Within r²SCAN+rVV10, Li5GeAs3 (C2/c) is found to have an E_form of -0.60 eV per atom.
La6WO12 (R-3) was studied in r²SCAN, where its crystallographic density Dx equals 6.59 g/cm³, its formation energy with respect to competing phases equals -14 meV/atom and its crystal binding energy relative to isolated atoms equals 6.96 eV per atom.
Within HSE06, GaAl(PO4)2 (P3_221) is found to have a calculated electronic band gap of 7.08 eV.
La2Rh2In (C2/c) was studied in r²SCAN, where its shear modulus G equals 15 GPa and its elastic modulus equals 42 GPa.
AlSiCN (P3m1) was studied in PBEsol, where its shear modulus G equals 142 GPa and its elastic modulus equals 348 GPa.
Bi2TiO5 (Cmc2_1) was studied in HSE06, where its E_form equals -1.92 eV per atom.
Within r²SCAN, Co3Pb5Si (C2/m) is found to have a max. atomic moment of 1.13 Bohr magnetons, a net magnetization of 0.12 T, a spin polarization ratio at the Fermi energy (absolute value) of 85 % and a min(E_non-FM) − EFM of 31 meV per magnetic atom.
An interstitial neon atom in ScFeB4 (Pbam) was studied in r²SCAN, where its binding energy (BE) of one additional Ne atom equals -7.23 eV, its ΔV on adding one Ne atom equals 16.1 Å3 and its net cell magnetic moment change ΔM for one added Ne atom equals 4.02 Bohr magnetons.
Within HSE06, Pb4Bi2Se7 (R-3m) is found to have a calculated smallest direct gap of 0.82 eV and a calculated energy gap including spin-orbit interaction of 0.26 eV.
Within r²SCAN, NiPdGe (Pnma) is found to have a calculated electronic band gap of 0.00 eV.
Ni3Ti-type HfPd3 was studied in r²SCAN+rVV10, where its elongation of the Wulff polyhedron equals 1, its ECS flatness equals 1.046, its percentage of total facet area from the dominant form in the equilibrium morphology equals 29 %, its area-averaged γ of the equilibrium crystal shape (ECS) equals 2.38 J/m^2, its formation energy E_f of 5 nm NPs equals -0.605 eV per atom and its particle sphericity from the Wulff construction equals 0.96.
ZrBi (Cmcm) was studied in LDA, where its E_form equals -0.48 eV per atom.
Within r²SCAN, the (011) surface of Mg4TiN4 (Cmcm) is found to have a surface energy γ of 1.63 J/m^2.
Within r²SCAN, Zr6RuSb2 (P-62m) is found to have a r²SCAN ΔE_ads(H) of -1.39 eV.
Within r²SCAN, Pt8Sn (I4/mmm) is found to have a net magnetic moment μ of 0.00 μ_B/atom.
Within r²SCAN0, Bi11MnF36 (C2) (remark: the magnetic order is undecided) is found to have a net magnetic moment μ of 0.08 μ_B/atom.